Calculations on orthorhombic Ti<sub>3</sub>NbCo<sub>4</sub>Cu<sub>2</sub> (Amm2, no. 38) with PET-OMat-S (machine-learned potential) yield an elastic Debye temperature of 372.9 K.